First-principles data

With r2SCAN+rVV10//rev-vdW-DF2, we obtain for NbI3 adsorbed on the Si-terminated NbSi2(10-12) surface (remark: the same calculation in rev-vdW-DF2 missed its lab check on binding energies; the surface itself rearranges) a ΔG_ads (harmonic approximation, 200 °C, 10 Pa) of -3.58 eV, a ΔG_ads (harmonic approximation, 300 °C, 10 Pa) of -3.27 eV and a ΔG_ads (harmonic approximation, 400 °C, 10 Pa) of -2.96 eV. Calculations on substitutional manganese on the silicon site (Mn_Si) in β-trisilicon tetranitride [#176] (charge 0, spin 3/2, about Cs symmetry) with PBEsol on HSE06 geometries yield a total manganese spin population of 2.49 electrons, a total nitrogen spin population of 0.38 electrons and a total silicon spin population of 0.13 electrons. With RPBE//r2SCAN+rVV10, we obtain for the removal of one surface atom as GeF4(g) on initially bare Ge(100), with buckled dimers (p(2×2)), after adsorbing 7.8 F per nm² (1.28 nm² cell) (remark: not checked against measurements; a rebuilt layer, which a real surface needn't reach; an upper bound) a removal energy at the easiest site found, with any ligands taken from the surface of 1.64 eV. With rev-vdW-DF2, we obtain for Al(CH3) adsorbed on Ni(111) a shortest Al–Ni bond length between adsorbate and surface of 2.37 Å, an Al-C bond length of the adsorbed species of 1.95 Å and a C-H bond length of the adsorbed species of 1.10 Å.